{"formula": "alpha-quartz SiO₂", "case": "Sc_Si, μ_tot(q = 0) = 1 μB, μ_tot(q = -1) = 0 μB", "xc": "HSE06 hybrid DFT", "remark": "such values missed their lab check", "PL FWHM (0 K, electron capture, initial charge 0) [eV]": 0.69}
{"formula": "one Fe atom on an unsupported 1H-MoS₂ monolayer in which a single Mo is replaced with Nb", "xc": "r²SCAN+rVV10", "remark": "this method missed its lab check", "E_sheet + E_free atom − E_sheet+atom at the most stable site [eV]": 3.47, "most favourable site energy per Fe atom relative to bulk Fe [eV]": 1.42, "ΔE_min (ref. adatom on pristine sheet) [eV]": -1.39}
{"formula": "Ir", "sg": "Fm3̄m, cubic", "case": "under uniaxial compression along [100], all other stress components relaxed", "xc": "r2SCAN meta-GGA", "remark": "past the first instability in r2SCAN", "ΔV/V0 at a compressive strain of 10% [%]": -3.0, "ΔV/V0 at a compressive strain of 12% [%]": -3.1, "ΔV/V0 at a compressive strain of 14% [%]": -2.7, "ΔV/V0 at a compressive strain of 15% [%]": -2.4, "ΔV/V0 at a compressive strain of 16% [%]": -1.9}
{"formula": "Nb", "sg": "Im3̄m, cubic", "case": "Nb-site S at the energy barrier top for 1/2[11̄1] shear on (110)", "xc": "r2SCAN meta-GGA", "Bader charge of S at the site nearest the fault plane [e]": -1.38, "nearest-neighbor distance of S on the site nearest the fault plane [Å]": 2.572, "sulfur Bader net charge away from the fault (bulk-like site) [e]": -1.29, "distance between S and its closest neighboring atom, far from the fault [Å]": 2.542, "defect relaxation volume away from the fault, in the bulk-like region [Å3]": -4.7}